formula  space group  system  method  result
Co2GeMn  #139  -  PBEsol  DOS within ~0.4 eV of EF 0.400 states/eV per atom; near-EF spin polarization 62.59 %; isotropic shear modulus μ (Hill approximation) 103.1 GPa; VRH Young's modulus 268.4 GPa; C11 391.5 GPa; C12 102.5 GPa
S4Se4TaW3  #8  Sb dopant on a Se site (SbSe) (site 4 of 4), sublattice concentration 1/8  HSE06+D3(BJ)  DOS within ~0.4 eV of EF 0.164 states/eV per atom